BaAu2 (I41/amd), (110) surface, 9.4 Å film by r2SCAN+SOC => work function 2.72 eV
Mg$_2$Ni$_3$P(10-10) surface (No. 194), 12.7 Å film by r2SCAN => work function 4.07 eV
IrAl$_3$(1 0 0) surface (No. 62), 10.6 Å film by r2SCAN (remark: doubtful) => work function 4.73 eV
ordered Ta$_{0.375}$Nb$_{0.625}$(1 1 0) surface (No. 123), 9.3 Å film by r2SCAN+D3(BJ)-ATM => work function 4.67 eV
TaNbWRu (F-43m), (110) surface, 4.5 Å film by TASK => work function 4.05 eV
CaRuP(1 0 0) surface (No. 129), 12.1 Å film by HSE06 => work function 2.97 eV
CaAgCuSi$_2$(1 0 0) surface (No. 119), 6.2 Å film by r2SCAN => work function 4.05 eV
Sr$_5$Ga$_2$(1 0 0) surface (No. 15), 9.0 Å film by BEEF-vdW => work function 2.57 eV